DFT results

Compound  Symmetry  Case  Functional  Remark  Result
Sr₃Al₂SnGe(100) surface  Imm2  4.3 Å thick  r2SCAN  -  density of states within about 0.2 eV of the Fermi level 0.863 states/eV per atom
V₈Mo(100) surface  I4/mmm  17.9 Å thick  r²SCAN+SOC  -  density of states within about 0.2 eV of the Fermi level 1.238 states/eV per atom
HfAgGe2  P4/nmm  (100) surface, 3.8 Å film  r2SCAN  -  density of states within about 0.2 eV of the Fermi level 0.542 states/eV per atom
AuCuSn₂(112̄0) surface  R3̄  11.0 Å thick  HSE12s  -  density of states within about 0.2 eV of the Fermi level 0.368 states/eV per atom
Ag2ZnSnS4  I-42m  -  vdW-DF-cx  -  bulk modulus 63 GPa
LaSbO₄(001) surface  C2/c  8.2 Å thick  r²SCAN+D4  -  ionization potential 5.87 eV
Au₃InSb₂  I4/mmm  -  r²SCAN+D3(BJ)  -  volume 22.7 Å³ per atom
Sr2In3Bi2  C2/m  (110) surface, 14.2 Å film  N12  -  density of states within about 0.2 eV of the Fermi level 0.426 states/eV per atom
CaNiSi₂  Cmcm  -  SevenNet-l3i5 (machine-learned potential)  -  energy of formation -0.59 eV per atom
Sn₄Cd₂Te₅S  Cmmm  -  PET-OMat-S (machine-learned potential)  doubtful: the cell and its end members may not have kept one structure  energy of mixing from Sn2CdS3 and Sn2CdTe3 in the I4/mmm structure 21.46 meV/atom
NbPo₂H  R3m  atomically thin sheet, number of layers: 3  PBEsol  -  calculated smallest direct gap 1.208 eV
Ga3Al3P5As  P2  neutral P-on-Al antisite (next to 1 As and 3 P), 24-atom cell  r2SCAN  doubtful  calculated widest gap near the Fermi level 0.652 eV
Hf5S8Se2  C2/m  -  r²SCAN+rVV10  -  volume 23.0 Å³ per atom
CdZn₃S₂Se₂(010) surface  Cm  5.9 Å thick  r²SCAN+D4  -  electron affinity 3.60 eV
MnRhNiGa  F4̄3m  -  r²SCAN+rVV10  -  net moment 1.25 μB per atom
Ba2YInAg2S2Se4  C2/m  -  MS0  -  calculated band gap 0.95 eV
YbPd₂Si  -  slab cut parallel to the (010) plane, roughly 10 angstroms thick  r2SCAN  -  calculated band gap 0.00 eV
NaCl  Immm  Te substituting for Cl, under +0.75% of biaxial strain in the (110) plane, 1 in 16  WC  doubtful: it includes the strain energy of another functional's geometry  substitution energy 4.10 eV
SrAuP  P213  (001) surface, 9.8 Å film  r²SCAN+SOC  -  electron affinity 3.49 eV
CeCuAl  P-62m  -  N12  -  density of states within about 0.4 eV of the Fermi level 2.893 states/eV per atom; spin polarisation near the Fermi level 49.04 %; largest spin moment on one atom 0.692 μB
Hf₂Si₂TeS  P4mm  -  PBEsol  -  calculated band gap 0.00 eV
VNbO4  I-4m2  P substituting for O (next to 1 Nb and 2 V), 1 in 20  HSE06  -  net spin moment of the cell 7 μB; largest spin moment on one atom 1.651 μB
TaNiPt  Pmmn  -  PBEsol  -  energy of formation -0.54 eV per atom
Ba3Hf2InO9  P-3m1  Sr substituting for Ba (site 1 of 2), 1 in 6  LDA  doubtful: it includes the strain energy of another functional's geometry  substitution energy 0.23 eV